Crystal	Symmetry	Case	Method	Remark	Result
FeRh2S4	Fd-3m	-	r²SCAN	-	atomic volume 15.8 Å³ per atom
Sc5Rh4Sn	P4/mmm	neutral antisite Rh on the Sc sublattice (Rh_Sc) (site 3 of 3), 40-atom cell, from the pure elements	PET-MAD-S 1.6 (machine-learned potential)	-	E_form 1.16 eV
Zr3Ir2NiZnAl2	Cm	Zr-site Ta (Ta_Zr) (site 1 of 2), 1 in 9	MS-B86bl	-	density of states within about 0.4 eV of the Fermi energy 0.532 states/eV per atom
Ca2Zn3GaGe4	P-4m2	neutral Zn vacancy (5-fold site), 30-atom cell, from the pure elements	optPBE-vdW	doubtful: it includes the strain energy of another functional's geometry	E_form -0.02 eV
Sr2AlNbO6	Fm-3m	Sr-site Ba (Ba_Sr), 1 in 8	HSE	-	calculated largest energy gap near the Fermi level 4.603 eV; calculated electronic gap between occupied and empty levels 4.603 eV
TaRh3	P6_3/mmc	-	HISS	-	density of states within about 0.2 eV of the Fermi energy 0.483 states/eV per atom
YScPd2	Immm	-	r²SCAN	-	atomic volume 19.7 Å³ per atom
rhombohedral double perovskite Ba2BiTaO6	-	Ba-site La (La_Ba), 1 in 8	GGA-PBEsol	-	substitution energy 0.22 eV
Cs2Sr2PAs	P4mm	neutral vacancy on the Sr sublattice (V_Sr), 24-atom cell	r²SCAN	-	mean outward NN displacement Δr around the defect 0.207 Å; maximum host-atom displacement 0.437 Å
Mg6Pd2Cu	P-3m1	(11-20) facet, 4.6 Å film	HSE	doubtful: it includes the strain energy of another functional's geometry	specific surface energy 0.80 J/m^2
WAl5	No. 182	Bi at the Al position (site 3 of 3), substitution level 1/30	SCAN+rVV10	doubtful: it includes the strain energy of another functional's geometry	substitution energy 2.93 eV
Sb2OS2	Cmc21	(100) surface, 7.7 Å film	HSE	-	mean nearest-neighbour distance 2.158 Å; height difference between the highest and lowest nuclei in the film 6.967 Å; shortest interatomic distance 1.932 Å
Ba2VN3	Cmcm	neutral vacancy on the Ba sublattice (v_Ba), 36-atom cell	r²SCAN	-	mean outward NN displacement Δr around the defect 0.213 Å; maximum host-atom displacement 0.891 Å
SrCaTi2F12	R-3m	-	HSE	-	crystal density 3.677 g/cm^3; mean nearest-neighbour distance 1.955 Å; unit-cell parameter a 7.102 Å; lattice constant c 14.00 Å; mean nearest-neighbour (NN) distance of strontium for a coordination number of 12 2.793 Å; mean nearest-neighbour (NN) distance of calcium for a coordination number of 12 2.629 Å
Ba2HfS4	P2_1/m	S-site P (P_S) (site 1 of 3), 1 in 16	r²SCAN	-	total spin magnetic moment of the cell 1 μB; maximum local spin moment 0.482 μB
EuZn11	I4_1/amd	Zn-site Au (Au_Zn) (site 1 of 3), 1 in 22	GGA-PBEsol	-	density of states within about 0.4 eV of the Fermi energy 0.726 states/eV per atom; spin polarization ratio near the Fermi energy 72.01 %; total spin magnetic moment of the cell 13.82 μB; maximum local spin moment 6.764 μB